a mean-field microkinetic model on rev-vdW-DF2 (worse than guessing on published processes) predicts that thermal ALD of Ir on Ir(100) from Ir(acetylacetonate)(CO)2, followed by HCOOH (doses: 10 Pa for 2 s then 100 Pa for 10 s, with 5 s purges, acac: acetylacetonate) (remark: this model missed its lab check; the model has no sink for the precursor's carbon, so any that stays limits growth; no growth of Ir, with solid C favoured; that may be false, as this functional puts deposition too far uphill; not yet steady) has a net Ir growth per cycle (200 °C) of 0.038 atoms/nm².